Computed values

crystal, symmetry, system, method, remark, result
diamond cubic silicon, No. 227, "interstitial Co next to a substitutional Ga atom, charge 0, spin 1, about C3v symmetry", PBEsol on HSE06 geometries, -, sum of Co atomic spin populations 1.31 electrons; sum of Ga atomic spin populations 0.10 electrons; sum of Si atomic spin populations 0.59 electrons
zinc-blende Si0.5Ge0.5, No. 216, "Co replacing Si, an ordered alloy, charge 0, spin 1/2, about C3v symmetry", r²SCAN on HSE06 geometries, may be spin-contaminated, sum of Co atomic spin populations 1.61 electrons; sum of Ge atomic spin populations -0.43 electrons; sum of Si atomic spin populations -0.19 electrons
rutile germanium dioxide, No. 136, "Co replacing Ge, charge -2, spin 3/2, about D2h symmetry", HSE06 hybrid DFT, -, sum of Co atomic spin populations 2.72 electrons; sum of Ge atomic spin populations 0.01 electrons; sum of O atomic spin populations 0.27 electrons